First-principles data

At the PET-MAD-S 1.6 (machine-learned potential) level, KCaYF₆ [#174] (remark: without LO-TO splitting) shows a maximum zone-center phonon frequency (no LO-TO splitting) of 426 cm⁻¹.
According to PBEsol, Ca₂Cu₂PAs [#187] (+1.6% [11̄00] uniaxial strain, lateral dimensions fixed) (remark: without LO-TO splitting) has a maximum zone-center phonon frequency (no LO-TO splitting) of 272 cm⁻¹.
According to HSE06, In2Al5Sb4As3 [R3m] (at 1 GPa) (remark: without LO-TO splitting) has a maximum zone-center phonon frequency (no LO-TO splitting) of 379 cm⁻¹.
According to PBEsol, WNbZrSnS₈ [#2] (remark: without LO-TO splitting) has a maximum zone-center phonon frequency (no LO-TO splitting) of 353 cm⁻¹.
At the PET-OMat-S (machine-learned potential) level, UCdNAs [#166] (remark: without LO-TO splitting) shows a maximum zone-center phonon frequency (no LO-TO splitting) of 453 cm⁻¹.
At the EAM (force field) level, Ag₂Au [#139] ((001) in-plane biaxial strain of +1%) (remark: without LO-TO splitting) shows a maximum zone-center phonon frequency (no LO-TO splitting) of 150 cm⁻¹.
According to PBEsol, Ba₂TiMnSe₆ [#164] (+2.25% equibiaxial strain in (0001), other strain components zero) (remark: not the ground state; without LO-TO splitting) has a maximum zone-center phonon frequency (no LO-TO splitting) of 287 cm⁻¹.
According to PBEsol, FePb₂ [#140] (remark: without LO-TO splitting) has a maximum zone-center phonon frequency (no LO-TO splitting) of 165 cm⁻¹.
According to r2SCAN, CsRbV₂N₄ [#216] (+2% [110] uniaxial strain) (remark: without LO-TO splitting) has a maximum zone-center phonon frequency (no LO-TO splitting) of 1049 cm⁻¹.
At the PBEsol level, TaPO₅ [#129] (under 20 GPa) (remark: without LO-TO splitting) shows a maximum zone-center phonon frequency (no LO-TO splitting) of 1274 cm⁻¹.
According to PBEsol, Cr₂InB₂ [#65] (+4.5% [010] uniaxial strain, lateral dimensions fixed) (remark: without LO-TO splitting) has a maximum zone-center phonon frequency (no LO-TO splitting) of 898 cm⁻¹.
At the MACE-MPA-0 (machine-learned potential) level, ordered Ge₀.₇Si₀.₃ [#160] ((112̄0) in-plane biaxial strain of +2.4%) (remark: without LO-TO splitting) shows a maximum zone-center phonon frequency (no LO-TO splitting) of 359 cm⁻¹.
According to HSE06, SrAlGaB₂O₇ [#146] ((0001) in-plane biaxial strain of +3%) (remark: without LO-TO splitting) has a maximum zone-center phonon frequency (no LO-TO splitting) of 1258 cm⁻¹.
At the PBEsol level, RhSbS [P213] (remark: without LO-TO splitting) shows a maximum zone-center phonon frequency (no LO-TO splitting) of 341 cm⁻¹.
At the r2SCAN level, BeCN₂ [#122] (under 6 GPa) (remark: without LO-TO splitting) shows a maximum zone-center phonon frequency (no LO-TO splitting) of 2230 cm⁻¹.
At the r2SCAN level, BaCrNiAs2 [I-4m2] (+2.4% biaxial strain in the (100) plane) (remark: doubtful; without LO-TO splitting) shows a maximum zone-center phonon frequency (no LO-TO splitting) of 276 cm⁻¹.